First-principles data

Mg₅Pd₆Sb (Cmmm) | r²SCAN | interband ε2 (3 eV) 8.4 | interband ε2 (5 eV) 5.4